DFT-r2SCAN gives LuFe4B [P6/mmm] a formation energy of -0.2 eV per atom. r2SCAN+rVV10 predicts that AlSe₂Sm₄ [Cmcm] has a formation energy of -1.3 eV per atom. DFT-r2SCAN gives Hf2Zr2O [P-3m1] a formation energy of -1.1 eV per atom. r2SCAN+rVV10 gives AcP [P63/mmc] a formation energy of -1.5 eV per atom. r2SCAN+U predicts that ClFeLiMoO₄ [P2₁/m] has a formation energy of -1.9 eV per atom. DFT-r2SCAN gives Be₃GaTi₂ [R3̄m] a formation energy of -0.3 eV per atom. DFT-HSE06 gives BiHf₂NaO₆ [Pmn2₁] a formation energy of -2.7 eV per atom. DFT-r2SCAN gives Ga₁₂Ho₄Pt [Im3̄m] a formation energy of -0.7 eV per atom.